DFT results

1. BaSn3S4 (space group Pm): r²SCAN and r²SCAN+rVV10 highest polar longitudinal frequency 326 cm-1
2. Li2PbO3 (lithium metaplumbate) (space group C2/c): DFT-r2SCAN highest polar longitudinal frequency 592 cm-1
3. CaV3O8 (space group C2/m): PBEsol+U highest polar longitudinal frequency 997 cm-1
4. SiTe (silicon monotelluride) (space group C2): r²SCAN and r²SCAN+rVV10 highest polar longitudinal frequency 491 cm-1
5. KCuZrS3 (space group Cmcm): DFT-r2SCAN highest polar longitudinal frequency 336 cm-1
6. BaCu2F8 (space group C2): DFT-r2SCAN highest polar longitudinal frequency 686 cm-1
7. CuHgSeCl (space group Pbam): DFT-r2SCAN highest polar longitudinal frequency 279 cm-1
8. CsCd4As3 (space group P4/mmm): r²SCAN and r²SCAN+rVV10 highest polar longitudinal frequency 191 cm-1
9. PbAl2Si2O8 (space group C2/c): DFT-r2SCAN highest polar longitudinal frequency 1151 cm-1
10. AuScSnS3 (space group Pnma): DFT-r2SCAN highest polar longitudinal frequency 376 cm-1
11. arsenopyrite-type RuSbTe (space group P2_1/c): DFT-r2SCAN highest polar longitudinal frequency 274 cm-1
12. Al10Ge2O19 (space group Cmc21): DFT-r2SCAN highest polar longitudinal frequency 1045 cm-1
13. 2H-tungsten diselenide (space group P6_3/mmc): r²SCAN and r²SCAN+rVV10 highest polar longitudinal frequency 309 cm-1
14. Pd2HfF8 (space group C2/m): r²SCAN and HSE06 highest polar longitudinal frequency 603 cm-1
15. MgHfWO6 (space group P4_2nm): DFT-r2SCAN highest polar longitudinal frequency 877 cm-1
16. NiTa2Te2O10 (space group P-1): r²SCAN+U and HSE06 highest polar longitudinal frequency 881 cm-1
17. BaGa2O4 (barium gallate) (space group Cmc2_1): DFT-r2SCAN highest polar longitudinal frequency 834 cm-1
18. Ba3Sc2MoO9 (space group P-3m1): DFT-r2SCAN highest polar longitudinal frequency 775 cm-1
19. TmAgS2 (space group I4_1md): DFT-r2SCAN highest polar longitudinal frequency 323 cm-1
20. Cs2NiFe(CN)6 (cesium nickel ferrocyanide) (space group Fm-3m): r²SCAN and HSE06 highest polar longitudinal frequency 2149 cm-1
21. Na3AlAs2 (space group Ibam): DFT-r2SCAN highest polar longitudinal frequency 348 cm-1
22. CsCoF3 (space group C2/m): r²SCAN+U and HSE06 highest polar longitudinal frequency 474 cm-1
23. BaCaMgSbP (space group Cmc2_1): r²SCAN and r²SCAN+rVV10 highest polar longitudinal frequency 332 cm-1
24. CaLaGa3S7 (space group P2_1): DFT-r2SCAN highest polar longitudinal frequency 432 cm-1